Simulation summary

crystal  system  theory  remark  result
non-crystalline In–Ga–Zn oxide with [In]:[Ga]:[Zn] = 10:1:1  O atom (bonded to 3 In and 1 Ga at 1.82 to 2.46 Å), defect-free, quenched sample 1  r2SCAN with semicore states  such values missed their lab check; a learned potential made the glass  C_Q(¹⁷O) 3.44 MHz
melt-quenched amorphous InGaZnO4 (quench rate 270 K/ps)  O atom (bonded to 2 In, 1 Ga and 1 Zn; 1.67 Å from the defect) at interstitial H (charge +1; as a hydroxyl; nearest metals Ga at 2.5 Å, Ga at 2.6 Å, Ga at 2.7 Å, In at 2.8 Å and Zn at 2.8 Å)  LAK on r2SCAN geometries  such values missed their lab check; a learned potential made the glass  C_Q(¹⁷O) -3.85 MHz
amorphous In-Ga-Zn oxide (In:Ga:Zn = 2:1:1)  O atom (bonded to 2 In and 2 Zn; 3.31 Å from the defect) at interstitial H (charge +1; as a hydroxyl; nearest metals Zn at 2.6 Å, In at 2.6 Å, In at 2.6 Å, Zn at 3.0 Å and Ga at 3.0 Å)  DFT-r2SCAN  such values missed their lab check; a learned potential made the glass  C_Q(¹⁷O) 2.56 MHz; electric-field-gradient (EFG) asymmetry η 0.28
non-crystalline In–Ga–Zn oxide with [In]:[Ga]:[Zn] = 1:3:6  O atom (bonded to 1 In, 1 Ga and 1 Zn; 3.07 Å from the defect) at an O vacancy holding one H (charge -1; as H on metal; the missing O was bonded to 1 In, 1 Ga and 2 Zn; nearest metals Ga at 1.9 Å, Zn at 2.0 Å, Zn at 2.3 Å, In at 2.9 Å and Zn at 3.5 Å)  HSE06 on r2SCAN geometries  such values missed their lab check; a learned potential made the glass; it may ionize in a larger cell; metals trap two of the electrons, and in HSE06 such forms are almost never as stable as charge +1  C_Q(¹⁷O) 4.79 MHz
non-crystalline In–Ga–Zn oxide with [In]:[Ga]:[Zn] = 1:4:1  O atom (bonded to 3 Ga at 1.89 to 1.97 Å), defect-free, quenched sample 2  LAK on r2SCAN geometries  such values missed their lab check; a learned potential made the glass  C_Q(¹⁷O) 3.28 MHz
non-crystalline In–Ga–Zn oxide with [In]:[Ga]:[Zn] = 1:1:2  O atom (bonded to 1 In, 1 Ga and 2 Zn; to 2 In and 2 Zn without the defect; 3.16 Å from the defect) at an O vacancy holding one H (charge -1; as H on metal; the missing O was bonded to 1 In and 2 Zn; nearest metals Zn at 1.9 Å, Zn at 2.3 Å, Zn at 2.9 Å, In at 2.9 Å and Zn at 3.3 Å)  DFT-r2SCAN  such values missed their lab check; a learned potential made the glass; it may ionize in a larger cell; metals trap two of the electrons, and in HSE06 such forms are almost never as stable as charge +1; includes a lasting rearrangement of the glass  C_Q(¹⁷O) 2.98 MHz; electric-field-gradient (EFG) asymmetry η 0.36
amorphous In2O3  O atom (bonded to 4 In; 2.66 Å from the defect) at an O vacancy (charge 0; the missing O was bonded to 4 In; nearest metals In at 1.6 Å, In at 2.1 Å, In at 2.1 Å and In at 2.7 Å)  HSE06 on r2SCAN geometries  such values missed their lab check; a learned potential made the glass; it may ionize in a larger cell  C_Q(¹⁷O) 1.69 MHz
amorphous In-Ga mixed oxide with a molar In-to-Ga ratio of 1:1  O atom (bonded to 2 In and 2 Ga; 3.54 Å from the defect) at an O vacancy (charge 0; the missing O was bonded to 3 In and 1 Ga; nearest metals Ga at 1.8 Å, In at 1.8 Å, In at 2.2 Å, In at 2.5 Å and Ga at 3.3 Å)  DFT-r2SCAN  such values missed their lab check; a learned potential made the glass  C_Q(¹⁷O) 3.59 MHz; electric-field-gradient (EFG) asymmetry η 0.51
amorphous In-Ga-Zn oxide (In:Ga:Zn = 2:1:3)  O atom (bonded to 1 Ga and 3 Zn at 1.86 to 2.08 Å), defect-free, quenched sample 1  DFT-r2SCAN  such values missed their lab check; a learned potential made the glass  C_Q(¹⁷O) 2.52 MHz; electric-field-gradient (EFG) asymmetry η 0.34
amorphous Ga-Zn mixed oxide with a molar Ga-to-Zn ratio of 1:5  O atom (bonded to 1 Ga and 2 Zn at 1.82 to 1.97 Å) (the higher in coupling of 2 such), defect-free, quenched sample 1  HSE06 on r2SCAN geometries  such values missed their lab check; a learned potential made the glass  C_Q(¹⁷O) 5.45 MHz
amorphous In-Ga-Zn oxide (In:Ga:Zn = 2:2:1)  O atom (bonded to 3 In and 1 Zn; 3.38 Å from the defect) at interstitial H (charge -1; as a hydroxyl; nearest metals In at 2.5 Å, In at 2.7 Å, Ga at 2.8 Å, In at 2.8 Å and In at 2.9 Å)  DFT-r2SCAN  such values missed their lab check; a learned potential made the glass; metals trap two of the electrons, and in HSE06 such forms are almost never as stable as charge +1  C_Q(¹⁷O) -2.28 MHz; electric-field-gradient (EFG) asymmetry η 0.34
non-crystalline In–Ga–Zn oxide with [In]:[Ga]:[Zn] = 4:2:3  O atom (bonded to 1 In and 2 Ga; 3.40 Å from the defect) at interstitial H (charge +1; as a hydroxyl; nearest metals Zn at 2.5 Å, In at 2.6 Å, Ga at 2.6 Å, In at 3.3 Å and Ga at 3.4 Å)  LAK on r2SCAN geometries  such values missed their lab check; a learned potential made the glass; includes a lasting rearrangement of the glass  C_Q(¹⁷O) 5.74 MHz
non-crystalline In–Ga–Zn oxide with [In]:[Ga]:[Zn] = 1:3:2  O atom (bonded to 1 Ga and 2 Zn at 1.80 to 1.94 Å) (the lower in coupling of 2 such), defect-free, quenched sample 4  LAK on r2SCAN geometries  such values missed their lab check; a learned potential made the glass  C_Q(¹⁷O) 4.75 MHz
non-crystalline In–Ga–Zn oxide with [In]:[Ga]:[Zn] = 2:3:1  O atom (bonded to 1 In and 2 Ga; 3.31 Å from the defect) at interstitial H (charge -1; as a hydroxyl; nearest metals Ga at 2.5 Å, Ga at 2.7 Å, In at 2.8 Å, In at 3.0 Å and Ga at 3.2 Å)  LAK on r2SCAN geometries  such values missed their lab check; a learned potential made the glass; it may ionize in a larger cell; metals trap two of the electrons, and in HSE06 such forms are almost never as stable as charge +1  C_Q(¹⁷O) 5.48 MHz
amorphous In-Ga mixed oxide with a molar In-to-Ga ratio of 1:2  O atom (bonded to 3 Ga at 1.85 to 1.93 Å), defect-free, quenched sample 2  r2SCAN with semicore states  such values missed their lab check; a learned potential made the glass  C_Q(¹⁷O) 4.76 MHz
non-crystalline In–Ga–Zn oxide with [In]:[Ga]:[Zn] = 5:1:3  O atom (bonded to 4 In at 2.14 to 2.47 Å), defect-free, quenched sample 4  DFT-r2SCAN  such values missed their lab check; a learned potential made the glass  C_Q(¹⁷O) -3.48 MHz; electric-field-gradient (EFG) asymmetry η 0.87